Computed values

reaction AlCpCl* → AlCl* + (Cp)* on Al/Ir-terminated IrAl(110) by harmonic transition-state theory on optB88-vdW//rev-vdW-DF2 (remark: the same calculation in rev-vdW-DF2 missed its lab check on barriers) => log10 of the forward rate coefficient in s⁻¹ at 200 °C 9.4, log10 of the forward rate coefficient in s⁻¹ at 300 °C 10.2, log10 of the forward rate coefficient in s⁻¹ at 400 °C 10.7, common logarithm of the rate constant of the back reaction in s⁻¹ per site, at 300 °C and unit coverages 10.4
bare monoclinic HfO2(-111), ordered monolayer of the thiol C12H10S (R-SH → RS* + H*, R = biphenyl-4-yl, H* on a surface anion), 2.29 molecules per nm², 1 per cell by rev-vdW-DF2 => average number of bonds formed with the substrate 2 per molecule, average S(molecule)–Hf(surface) bond distance 2.75 Å
Si(100)-(2×1):F with one F on each dimer atom, etch step (*Si)2(*SiF)SiF + HF(g) → (*Si)2SiF2 + *SiHF (HF breaking the Si-Si dimer bond), 1.18 nm² cell by HSE06-D3(BJ)//r²SCAN+rVV10 (remark: r2SCAN+rVV10 missed its lab check on barriers) => forward activation barrier starting from the adsorbed reactant 1.49 eV, transition state energy with respect to the separated reactants 1.27 eV, reverse reaction barrier 2.68 eV, overall activation barrier (maximum energy increase from any state to a subsequent one) 1.49 eV
Cl_O in amorphous In-Ga-Zn-O (In:Ga:Zn = 2:2:1), Fermi level at the conduction band minimum, against ½Cl2 and ½O2 by HSE (remark: a learned potential made the glass; not checked against measurements) => site-to-site variation (standard deviation) of ΔH_f for the defect with charge +1 0.75 eV
reaction Ru(chd)(CO)2* → Ru(CO)2* + chd* on Al-terminated RuAl(100), chd: 1,3-cyclohexadiene by optB88-vdW//rev-vdW-DF2 (remark: the same calculation in rev-vdW-DF2 missed its lab check; no saddle was found on the path) => energy of the highest point on the proposed path relative to the adsorbed reactant 0.62 eV
non-crystalline InGaZnO4 carrying 6.9 OH per nm² of surface, Si atom (in Cl4HOSi2; bonded to O, Cl and Si, and to O of the surface) of the adsorbed product of the step O-Si(SiCl3)Cl2* + H2O → O-Si(SiCl3)Cl(OH)* + HCl (earlier: Si2Cl6 binds at O-H and loses Cl as HCl; SiCl3 = trichlorosilyl), coverage 0.86 per nm² by r²SCAN+rVV10 (remark: one small patch, and a learned potential made the glass; the surface is metastable, as it has a lower form; the product may have lower forms) => length of the Si–O bond 1.60 Å, length of the Si–Cl bond 2.11 Å, bonded Si–Si distance 2.33 Å, Si–O(surf) bond length 1.60 Å, vertical distance above the highest heavy atom of the adsorbate-free surface 0.8 Å
clean Ru(0001), Al atom (bonded to 2 C, and to 3 Ru of the surface) of intact adsorbed AlHMe2, coverage 0.99 per nm² by RPBE ΔSCF on r²SCAN+rVV10 geometries (remark: not checked against measurements; at best metastable, as a reacted form is lower) => core-level Al 2p3/2 binding-energy shift (relative to Al bonded to H and 2 C in gaseous AlHMe2, after adding the adsorbate-free surface's work function) -2.47 eV
Zr (P6_3/mmc), shear displacement of 1/3[1-100] across the (0001) slip plane, under 3% compressive strain along the plane's normal, counting the work against that constant stress by r²SCAN (remark: not checked against measurements) => γ_usf with in-plane atomic positions held fixed and relaxation along the plane normal 366 mJ/m², position of the unstable stacking fault as a fraction of the slip vector (normal relaxation only) 0.68, ideal shear strength (atoms relaxed only normal to the slip plane) 4.30 GPa, GSFE at full slip (normal relaxation only) 303 mJ/m²
gaseous RuClBr2, name: dibromochlororuthenium by ωB97M-V//ωB97X-D3(BJ) (remark: not checked against measurements) => vertical IE 9.55 eV, E(neutral) − E(anion) with both at the neutral equilibrium geometry 3.17 eV, EA_adiab 3.91 eV, negative-ion vertical detachment energy 4.39 eV
the gas-phase ion-pair formation e⁻ + B(O)H → BH⁺ + O⁻ + e⁻ by r²SCAN-D4//ωB97X-D3(BJ) (remark: not checked against measurements) => thermochemical threshold at 0 K 17.72 eV
bare Co(0001), reaction [C2H5O]* + HfCl4 → Cl* + [C2H5O]HfCl3 at a full inhibitor layer of ethanol (bound by EtOH → C2H5O* + ½ H2; 5.4 per nm²), 1.47 nm² cell by r²SCAN+rVV10 (remark: not checked against measurements) => energy of the adsorbed products relative to the separated reactants -1.02 eV, reaction energy from the separated reactants to the separated products -0.39 eV
SiHF_ads on rhodium (111) by RPBE//rev-vdW-DF2 (remark: the same calculation in rev-vdW-DF2 missed its lab check) => E_form (ref. HF(g), SiH4(g), H2(g)) -2.12 eV
VO2⁺ + OH + 2e⁻ channel in electron ionization of gas-phase VO2(OH) by r²SCAN-D4//ωB97X-D3(BJ) (remark: not checked against measurements) => thermochemical threshold at 0 K 13.28 eV
clean Si(001)-2×1, reaction AsH3(g) → AsH2* + H* (dissociative adsorption; AsH2 goes to the Ga atom and H to the Si atom) at the two atoms of one dimer (bare Si and bare Ga), 2.36 nm² cell by transition-state theory on RPBE//r²SCAN+rVV10 (remark: r2SCAN+rVV10 missed its lab check on barriers; a lower path may exist) => log₁₀ of the rate of crossing the barrier from the gas, per free site, in s⁻¹, at p = 1 Torr and T = 400 °C -0.4, log₁₀ of the rate of crossing the barrier from the gas, per free site, in s⁻¹, at p = 1 Torr and T = 600 °C 0.5, log₁₀ of the rate of crossing the barrier from the gas, per free site, in s⁻¹, at p = 1 Torr and T = 800 °C 1.1, log₁₀ of the rate of crossing the barrier from the gas, per free site, in s⁻¹, at p = 1 Torr and T = 1000 °C 1.5
β-Ga2O3:Br (C2/m) with [Br] = 3.2×10²¹ cm⁻³ (5.56% of the O sites), periodic array of neutral dopants, site beside 3 Ga (1 of them tetrahedral), at the undoped r2SCAN lattice, no spin-orbit coupling by HSE06 on r²SCAN geometries (remark: not checked against measurements; forms that distort the whole host were lower) => energy of the lowest VBM-derived level in the doped crystal relative to the undoped VBM -0.352 eV, weight of the lowest split VBM level in the spectral function 21 %, change in energy with doping of the next-to-lowest level arising from valence band edge splitting -0.277 eV, SW of the 2nd-lowest VBM sublevel 11 %, shift on doping of the third-lowest level into which the valence band edge splits 0.381 eV, spectral weight of the third-lowest level into which the valence band edge splits 54 %
reaction [Ni(H2O)6]²⁺ + CH4N2S ⇌ [Ni(CH4N2S)(H2O)5]²⁺ + H2O in aqueous solution, ligand, in any protonation state: thiourea by ωB97M-V/SMD//B3LYP-D4 with 12 explicit outer waters (remark: this method missed its lab check; the method's mean absolute error on like measurements is 1.8 log units; a structure keeps a stray imaginary mode) => log10 of the association constant at 25 °C 1.5, standard-state reaction Gibbs free energy (25 °C) -8.8 kJ/mol
amorphous SiO2 with 4.1 OH per nm², band of the Si-O stretch of OH bonded to Si (mixed with the bend of OH bonded to Si; the higher in wavenumber of 2 such; one mode per cell) at the reacting site after the step O-H* + SiMe3Cl → O-SiMe3* + HCl, 1.5 nm² cell by r²SCAN+rVV10 (remark: not checked against measurements; one small patch, and a learned potential made the glass; the product may have lower forms) => infrared band strength per cell for out-of-plane polarisation 130 km/mol
asymmetric (2 -1 -3)/(-3 1 -16) interface between Os2Al3-type Ru2Al3 grains misoriented by 82° by r²SCAN + Landauer transport (remark: this method missed its lab check on pure metals' clean boundaries; a form of nearly equal energy has another resistance) => resistance-area product 3.70 fΩ m², mean electron reflection probability for incidence from the (2 -1 -3) grain 66.1 %, mean electron reflection probability for incidence from the (-3 1 -16) grain 58.2 %, Landauer conductance divided by cross-sectional area 0.1680 ×10¹⁵ S/m²
SiF2I2* ⟶ SiF2I* + I* at the Si-terminated (011) facet of RhSi (MnP structure type, lattice constants b < a < c) by harmonic transition-state theory on RPBE//rev-vdW-DF2 (remark: the reactant is unbound in this method, so this means little) => log10 of the forward rate coefficient in s⁻¹ at 200 °C 10.4, log10 of the forward rate coefficient in s⁻¹ at 300 °C 10.8, log10 of the forward rate coefficient in s⁻¹ at 400 °C 11.2
amorphous Ta2O5 with 4.7 OH per nm², reaction [C5H7O2]* + Ru(tmm)(CO)3 → [C5H7O2]Ru(tmm)(CO)2* + CO (Ru(tmm)(CO)3 = tricarbonyl(trimethylenemethane)ruthenium) at a full inhibitor layer of acetylacetone (enol) (bound by Hacac + OH* → C5H7O2* + H2O; 3.1 per nm²), less one molecule per cell,, 1.27 nm² cell by rev-vdW-DF2//r²SCAN+rVV10 (remark: not checked against measurements; one patch of a glass that a learned potential made; the slab has a lower form) => E_TS relative to the separated reactants 1.06 eV, E_TS − E_IS, with the adsorbed state as initial state (IS) 1.83 eV, energy of the adsorbed products relative to the separated reactants 0.59 eV, reaction energy from the separated reactants to the separated products 0.79 eV
gaseous ScCp⁺, cation of: (cyclopentadienyl)scandium by ωB97M-V//ωB97X-D3(BJ) => GS spin multiplicity 2
NiCp2 adsorbed on bare Ge(100), with buckled dimers (p(2×2)), coverage 0.78 per nm², intact by RPBE-D3//r²SCAN+rVV10 (remark: the same calculation in r2SCAN+rVV10 missed its lab check; partly dissociated, with a bond stretched by over 18%) => ΔE_ads (negative means binding) -1.84 eV
the reaction CH3CO* → CH2CO* + H* on Ir(111) by harmonic transition-state theory on r²SCAN+rVV10//rev-vdW-DF2 (remark: the same calculation in rev-vdW-DF2 missed its lab check on barriers) => log10 of the forward rate coefficient in s⁻¹ at 200 °C 4.0, log10 of the forward rate coefficient in s⁻¹ at 300 °C 5.4, log10 of the forward rate coefficient in s⁻¹ at 400 °C 6.4, common logarithm of the rate constant of the back reaction in s⁻¹ per site, at 300 °C and unit coverages 6.3
amorphous oxide of In and Zn in the atomic ratio 1:3, O atom (bonded to 2 In and 2 Zn; 3.03 Å from the defect) at an O vacancy holding one H (charge +1; as H on metal; the missing O was bonded to 1 In and 3 Zn; nearest metals Zn at 2.0 Å, Zn at 2.0 Å, In at 2.4 Å, Zn at 2.4 Å and Zn at 3.2 Å) by HSE06 on r²SCAN geometries (remark: such values missed their lab check; a learned potential made the glass; the sign means little, as η is near 1) => NQCC C_Q for ¹⁷O 3.65 MHz
Ti impurity at the fcc Cu Σ9 (114)[1-10] symmetric tilt GB, substituting for Cu, 3.69 solute atoms per nm² by r²SCAN (remark: a lower structure may exist) => shortest Ti–Ti interatomic distance 2.53 Å, min. Ti-Cu interatomic distance, d_min 2.64 Å, Bader charge on the titanium solute 1.11 e, solute-induced expansion normal to the boundary (relative to the clean boundary) 0.15 Å
Fe (Im-3m), in shear on (001) along [100], other stresses relaxed by GGA-PBEsol => linear-elastic shear modulus 134 GPa
NbN (P-6m2), neutral Nb vacancy, removed Nb referred to the pure element by r²SCAN (remark: not checked against measurements) => energy of formation 3.7 eV
Al2O3/Ge(001), O atom (bonded to 2 Al at 1.69 to 1.72 Å with an angle of 130°; 0.9 Å into the amorphous Al2O3 from the interface) in a stack by HSE (remark: one small model of the interface) => ground-state O partial charge from intrinsic atomic orbitals -0.98 e
MnCl2 in its bulk form (R-3m), etch reaction MnCl2(s) + 2 Hacac(g) → Mn(acac)2(g) + 2 HCl(g) by RPBE//r²SCAN+rVV10 (remark: only r2SCAN+rVV10 has a lab check's verdict) => overall ΔE per removed atom 1.09 eV
dissociation of surface-bound cyclo[CCHCHCHCH] into cyclo[CCCHCHCH]* and H* on CoSi2(111) terminated by Si by rev-vdW-DF2 (remark: this method missed its lab check) => activation energy from the adsorbed reactant 1.04 eV
clean Si(001)-2x1, As top layer, neutral As atom on Si's site, 2.36 nm² cell by RPBE//r²SCAN+rVV10 (remark: r2SCAN+rVV10 missed its lab check) => second-layer (first subsurface layer) segregation energy, referenced to the ninth layer, negative if favourable 0.05 eV, layer-9-to-layer-3 segregation energy, inter-row position, negative values favour segregation 0.10 eV, segregation energy from the ninth to the third atomic layer (under a dimer row), negative if favourable 0.04 eV, E_seg, 9th → 4th layer, between dimer rows (negative if favorable) 0.07 eV, ΔE_seg (L9 → L4, sub-dimer-row site), <0 favourable 0.07 eV, E_seg, 9th → 6th layer (negative if favorable) 0.01 eV
wurtzite AlN with Mg on 4.17% of the cation sites and Sn on 4.17% of the cation sites, stress-free, one quasi-random Al44Mg2Sn2N48 cell by r²SCAN+rVV10 => theoretical density 3.494 g/cm³, effective frequency of polar phonons polarized perpendicular to c 661 cm-1, effective polar phonon frequency along c 604 cm-1